Simulation summary

* KPO2NH (space group R-3), (0001) surface, ending in H (out of KH) over O, N, P, K (out of KH) and O: r2SCAN energy of occupied surface states above the valence band maximum 0.44 eV, bulk CBM minus lowest unoccupied surface-state energy 0.45 eV, direction-averaged surface stress (tensile positive) 0.4 N/m
* YRuO4(10-1) slab (space group P21/c), top layer 2 O, then O: r2SCAN energy of occupied surface states above the valence band maximum 0.47 eV, direction-averaged surface stress (tensile positive) 0.2 N/m
* SCBO (SrCu2(BO3)2) (space group I4/mcm), (112) surface, top layer O (out of 3 O), then B, 2 O, Cu, 2 O (out of 3 O) and Sr2Cu2B2O2: r2SCAN energy of occupied surface states above the valence band maximum 0.27 eV, bulk CBM minus lowest unoccupied surface-state energy 0.73 eV, direction-averaged surface stress (tensile positive) 0.2 N/m
* copper(I) dicyanamide (CuC2N3) (space group Cmcm), (010) surface, top layer N, then 2 C: r2SCAN+rVV10 energy of occupied surface states above the valence band maximum 0.19 eV, direction-averaged surface stress (tensile positive) 0.0 N/m
* Cu2C5NH4SCl(010) slab (space group Pc), top layer Cl, then Cu and Cu: r2SCAN energy of occupied surface states above the valence band maximum 0.11 eV, direction-averaged surface stress (tensile positive) 0.1 N/m
* rock-salt RbF (space group Fm-3m), (110) surface, ending in RbF over RbF: r2SCAN energy of occupied surface states above the valence band maximum 0.54 eV, direction-averaged surface stress (tensile positive) 0.3 N/m
* magnesium hexafluorostannate (MgSnF6) (space group R-3), (10-14) surface, top layer half a plane of F, then half a plane of F and MgSnF2: r2SCAN energy of occupied surface states above the valence band maximum 1.81 eV, direction-averaged surface stress (tensile positive) 0.4 N/m
* rock-salt SrTe (space group Fm-3m), (110) surface, ending in SrTe over SrTe: r2SCAN+rVV10 energy of occupied surface states above the valence band maximum 0.40 eV, direction-averaged surface stress (tensile positive) 0.5 N/m
* titanium dioxide-B(001) slab, top layer O, then O and Ti2O: r2SCAN energy of occupied surface states above the valence band maximum 0.27 eV, direction-averaged surface stress (tensile positive) 3.7 N/m
* tetragonal barium magnesium disilicate(001) slab, top layer 2 Ba, then 2 O: r2SCAN energy of occupied surface states above the valence band maximum 0.13 eV, direction-averaged surface stress (tensile positive) -0.4 N/m
* Ba2MgO3(010) slab (space group C2/c), top layer 2 Ba, then 2 O: r2SCAN energy of occupied surface states above the valence band maximum 0.20 eV, direction-averaged surface stress (tensile positive) 1.4 N/m
* calcite-type aluminum orthoborate(01-18) slab, top layer O, then AlBO: r2SCAN energy of occupied surface states above the valence band maximum 0.97 eV, bulk CBM minus lowest unoccupied surface-state energy 0.85 eV, direction-averaged surface stress (tensile positive) 0.9 N/m
* GaRhF6(10-14) slab (space group R-3), top layer 2 F, then GaRhF2: r2SCAN energy of occupied surface states above the valence band maximum 0.64 eV, bulk CBM minus lowest unoccupied surface-state energy 0.50 eV, direction-averaged surface stress (tensile positive) 0.3 N/m
* MgSiTeO6 (space group P-31c), (10-12) surface, ending in 2 O over O: r2SCAN energy of occupied surface states above the valence band maximum 1.00 eV, bulk CBM minus lowest unoccupied surface-state energy 0.79 eV, direction-averaged surface stress (tensile positive) 0.6 N/m
* Li4SeO5(110) slab (space group C2/c), top layer Li, then O: r2SCAN energy of occupied surface states above the valence band maximum 0.41 eV, direction-averaged surface stress (tensile positive) -0.7 N/m
* Sb16Se21S3(1-11) slab (space group P-1), top layer 4 Se, then 3 Se: r2SCAN+rVV10 energy of occupied surface states above the valence band maximum 0.10 eV, direction-averaged surface stress (tensile positive) 0.2 N/m
* BaMg2Ti2O7(010) slab (space group Imm2), top layer half a plane of BaO, then TiO2: r2SCAN energy of occupied surface states above the valence band maximum 0.40 eV, direction-averaged surface stress (tensile positive) -0.1 N/m
* KPrF4(101) slab (space group Pnma), top layer F, then half a plane of F, K, half a plane of F and Pr: r2SCAN (remark: 4f levels left out) energy of occupied surface states above the valence band maximum 0.28 eV, bulk CBM minus lowest unoccupied surface-state energy 1.10 eV, direction-averaged surface stress (tensile positive) 0.8 N/m
* Cs2HfF6 (space group P-3m1), (01-11) surface, ending in 2 F over F: r2SCAN energy of occupied surface states above the valence band maximum 0.18 eV, direction-averaged surface stress (tensile positive) 0.2 N/m
* SrMnF6(11-20) slab (space group R-3m), top layer 2 F, then SrMnF2: r2SCAN+U energy of occupied surface states above the valence band maximum 0.12 eV, direction-averaged surface stress (tensile positive) 1.0 N/m
* Ca3Mg2Cu2As4(10-11) slab (space group P-3m1), top layer As, then Ca: r2SCAN energy of occupied surface states above the valence band maximum 0.14 eV, bulk CBM minus lowest unoccupied surface-state energy 0.11 eV, direction-averaged surface stress (tensile positive) 0.1 N/m
* Sr6Sc2Al4O15 (space group C2), (201) surface, ending in half a plane of SrO over SrAlO: r2SCAN energy of occupied surface states above the valence band maximum 0.77 eV, bulk CBM minus lowest unoccupied surface-state energy 0.98 eV, direction-averaged surface stress (tensile positive) -0.3 N/m
* SnP2O7 (space group P-1), (001) surface, ending in O over PO: r2SCAN energy of occupied surface states above the valence band maximum 0.12 eV, bulk CBM minus lowest unoccupied surface-state energy 0.78 eV, direction-averaged surface stress (tensile positive) 2.0 N/m
* HfGe2F8 (space group C2/m), (100) surface, ending in Ge over 3 F: r2SCAN+rVV10 energy of occupied surface states above the valence band maximum 0.16 eV, bulk CBM minus lowest unoccupied surface-state energy 0.35 eV, direction-averaged surface stress (tensile positive) 0.3 N/m